{"formula": "Hf3S", "sg": "P6322", "xc": "mBEEF", "volume [Å³ per atom]": 20.1}
{"formula": "Ti5Ni4Pt", "sg": "P4/mmm", "xc": "r²SCAN", "density of states within about 0.2 eV of the Fermi level [states/eV per atom]": 1.178}
{"formula": "AlCoNbNi", "sg": "F-43m", "xc": "revTPSS", "remark": "doubtful: the cell isn't fully relaxed", "net magnetic moment [μB per atom]": 0.30}
{"formula": "GaMo", "sg": "Pm-3m", "xc": "MACE-MPA-0 (machine-learned potential)", "formation energy [eV per atom]": 0.15}
{"formula": "Mn3Pt", "sg": "Pm-3m", "xc": "PBEsol", "remark": "not the ground state", "lattice constant a [Å]": 3.600, "density [g/cm³]": 12.81, "mean distance to the nearest neighbour [Å]": 2.545}
{"formula": "SrMnZnP", "sg": "P4/nmm", "xc": "HSE06", "remark": "doubtful", "formation energy [eV per atom]": -0.53}
{"formula": "Hf2Mn3Nb", "sg": "R-3m", "xc": "vdW-DF-C09", "density of states within about 0.2 eV of the Fermi level [states/eV per atom]": 0.906, "spin polarisation near the Fermi level [%]": 16.72, "largest spin moment on one atom [μB]": 1.225}
{"formula": "Cu7W", "sg": "I4/mmm", "xc": "MACE-MPA-0 (machine-learned potential)", "formation energy [eV per atom]": 0.25}